orthorhombic ordered AlP0.5As0.5 (Pmn21, No. 31) by DFT-PBEsol → formation energy -0.5 eV atom⁻¹
tetragonal AuOSc (P4/nmm, No. 129) by DFT (r2SCAN) → formation energy -2.3 eV atom⁻¹
tetragonal Ba2NRuZn (P4/mmm, No. 123) by DFT (r2SCAN) → formation energy -0.3 eV atom⁻¹
cubic CuIn4 (Pm-3m, No. 221) by DFT-PBEsol → formation energy 0.2 eV atom⁻¹
tetragonal Al3Mo2Pt2Ti (P4mm, No. 99) by r²SCAN-L → formation energy -0.5 eV atom⁻¹
rhombohedral ordered Cd0.5Hg0.5O (R-3m, No. 166) by DFT-PBEsol → formation energy -0.7 eV atom⁻¹
trigonal As5In6Sb (P3m1, No. 156) by DFT (LDA) (remark: doubtful: it includes the strain energy of another functional's geometry) → formation energy -0.2 eV atom⁻¹
tetragonal AgAu2Y (P4/mmm, No. 123) by hybrid DFT (HSE06) → formation energy -0.4 eV atom⁻¹